First-principles data

an extra O atom in amorphous Ir45Ta55, mean over cells, most stable site half filled in equilibrium with ideal triplet O2 gas by RPBE on rescaled r2SCAN geometries (remark: not checked against measurements; the glass itself settled at a site, which makes this unsure; a most stable site has a host atom moved to another place, and a lower one may have been missed; a site's energy may be too low, if the glass itself settled; a learned potential made the glass) => log10 of the gas pressure in bar (25 °C) -94.5, log10 of the gas pressure in bar (100 °C) -73.6, log10 of the gas pressure in bar (400 °C) -36.6
additional N atom in a-Ta4N, in equilibrium with ideal N2(g), most favorable site 50% filled, mean across cells by r²SCAN (remark: not checked against measurements; a learned potential made the glass) => log10 of the gas pressure in bar (25 °C) -87.1, log10 of the gas pressure in bar (100 °C) -67.8, log10 of the gas pressure in bar (400 °C) -33.6
additional F atom in a-Ti42Si8N50, in equilibrium with ideal F2(g), most favorable site 50% filled, mean across cells by PBEsol on rescaled r2SCAN geometries (remark: not checked against measurements; a most stable site has a host atom moved to another place, and a lower one may have been missed; a learned potential made the glass) => log10 of the gas pressure in bar (25 °C) -142.7, log10 of the gas pressure in bar (100 °C) -112.4, log10 of the gas pressure in bar (400 °C) -58.6
additional N atom in a-W36Si14N50, in equilibrium with ideal N2(g), most favorable site 50% filled, mean across cells by PBEsol on rescaled r2SCAN geometries (remark: not checked against measurements; the glass itself settled at a site, which makes this unsure; a learned potential made the glass) => log10 of the gas pressure in bar (25 °C) -41.2, log10 of the gas pressure in bar (100 °C) -31.1, log10 of the gas pressure in bar (400 °C) -13.1
additional O atom in a-Ti35Si22N43, over-cell mean, most stable site occupation 0.5 in equilibrium with triplet O2 treated as an ideal gas by PBEsol on rescaled r2SCAN geometries (remark: not checked against measurements; a most stable site has a host atom moved to another place, and a lower one may have been missed; a site's energy may be too low, if the glass itself settled; a cell of the glass isn't fully settled; a learned potential made the glass) => log10 of the gas pressure in bar (25 °C) -135.1, log10 of the gas pressure in bar (100 °C) -106.0, log10 of the gas pressure in bar (400 °C) -54.6
additional F atom in a-Ta50Si20N30, in equilibrium with ideal F2(g), most favorable site 50% filled, mean across cells by RPBE on rescaled r2SCAN geometries (remark: not checked against measurements; a most stable site has a host atom moved to another place, and a lower one may have been missed; the glass itself settled at a site, which makes this unsure; a learned potential made the glass) => log10 of the gas pressure in bar (25 °C) -84.6, log10 of the gas pressure in bar (100 °C) -65.9, log10 of the gas pressure in bar (400 °C) -32.9